At the CCSD(T)//ωB97X-D3(BJ) level, the gas-phase dissociative electron attachment e⁻ + 1-C4H8 → allyl⁻ + CH3 (parent molecule: 1-butene, allyl: allyl radical) (remark: not checked against measurements) shows a thermochemical threshold Eth(0 K) of 2.69 eV. According to LAK on r²SCAN geometries, an O atom (bonded to 4 In and 1 Ga; 3.11 Å from the defect) at an O vacancy holding one H (charge -1; as H on metal; the missing O was bonded to 4 In; nearest metals In at 2.1 Å, In at 2.3 Å, In at 2.3 Å, In at 2.6 Å and Ga at 3.1 Å) in amorphous In-Ga oxide (In:Ga = 1:1) (remark: such values missed their lab check; a learned potential made the glass; it may ionize in a larger cell; metals trap two of the electrons, and in HSE06 such forms are almost never as stable as charge +1; the sign means little, as η is near 1) has a ¹⁷O C_Q of 1.64 MHz. At the rev-vdW-DF2//r²SCAN+rVV10 level, the removal of one surface atom as GeCl(g) on bare buckled-dimer Ge(100), p(2×2) cell, following chlorine adsorption to 3.1 × 10¹⁴ cm⁻² (1.28 nm^2 surface supercell) (remark: not checked against measurements; an upper bound) shows an energy required for removal at the least strongly held site found, any ligands being taken from the surface of 3.74 eV. According to rev-vdW-DF2 on r²SCAN+rVV10 geometries, the reaction Si-O + H2O → Si-OH + H-O of one molecule with one Si-O bond in a-SiO_x with x = 1.5 (simulation cell: Si44O66) (single bond of length 1.64 Å chosen for a low saddle-point energy, nearest neighbours 3 O and 1 Si for the attacked Si and 2 Si for the leaving O, angle at the latter 141°) (remark: barely checked against measurements; the glass is a bond-switching model; probably about 0.2 eV too low, to judge by coupled cluster on molecules) has an ETS (vs. free gas + empty glass) of 0.39 eV and an activation energy Ea from the lowest-energy pre-reaction state at the bond of 0.75 eV.